Fe (110) grown on Ca2V2O7 (101); r2SCAN+rVV10 (remark: this method failed a lab check: work of separation); W_sep 1.06 J m-2
film of CuPd (110) on B-terminated CuAl2-structured Mo2B (001); r2SCAN+rVV10; W_sep 3.85 J m-2; work of adhesion Wad (at most 2γ_metal) 3.85 J m-2; contact angle 14 deg; interfacial distance 1.58 angstrom
Au3Cu on a GaN (000-1) substrate; r2SCAN with HSE06 band edges (remark: this method failed its lab check); n-type SBH 2.72 eV; p-type SBH 0.43 eV
TlF3 (010) grown on Mg2SiO4 (100); r2SCAN+rVV10; W_sep 1.23 J m-2; shortest interatomic distance across the interface 2.02 angstrom; interface dipole barrier 2.03 eV
Bi3Ta on amorphous ZrO2; r2SCAN with HSE06 band edges (remark: a learned potential made the glass; doubtful); p-type SBH 3.745 eV
CuAu(101) on CaMoO4(001) (scheelite structure); r2SCAN+rVV10; interfacial distance 2.37 angstrom
interface between a-La0.6Hf0.4O1.7 and Si3Ge; dielectric-dependent PBE0 (remark: a learned potential made the glass; this method failed its lab check); calculated forbidden gap width of the dielectric 5.669 eV
a-SiO2/largely crystalline HfO2 with a mixed GeO_x–CaO_x layer (75% Ge, 25% Ca); r2SCAN with HSE06's opening (remark: a learned potential made the glass); calculated electronic band gap of the slab model 4.622 eV
cubic CdSe (100)/GaSb (100) heterojunction, lattice match 2; hybrid DFT (HSE06) (remark: this method missed its lab check); CBM of the film relative to the substrate -0.48 eV
Au(111) on LaPO4(010) (monazite structure); r2SCAN+rVV10; interfacial distance 2.31 angstrom
PbSnO3/KTaO3, pseudomorphic on PrScO3(001); a dielectric-dependent hybrid + spin-orbit coupling (remark: this method failed a lab check: barrier for electrons); CBM of the second layer relative to the first layer 0.119 eV
ZrSiSe (001) on Bi2Se3 (0001); r2SCAN+rVV10 with HSE06 band edges (remark: this method failed a lab check: a barrier's change between two metals on one substrate); p-type SBH 0.94 eV
CsBr (110) grown on MoSe2 (0001); r2SCAN+rVV10; W_sep 0.25 J m-2; shortest interatomic distance across the interface 3.65 angstrom; interface dipole barrier -0.23 eV
ZnSnAs2 (100)/cubic CuI (100) heterojunction, lattice match 2; hybrid DFT (HSE06) (remark: not checked against measurements); VBM of the film relative to the substrate -0.33 eV; CBM of the film relative to the substrate -2.21 eV
WSi2 (001) grown on ZrS2 (0001); r2SCAN+rVV10; shortest interatomic distance across the interface 2.20 angstrom; interface dipole barrier -0.75 eV
Fm-3m TbAs(100) on P4/nmm SnO(001); r2SCAN+rVV10; shortest interatomic distance across the interface 3.20 angstrom; interface dipole barrier 0.02 eV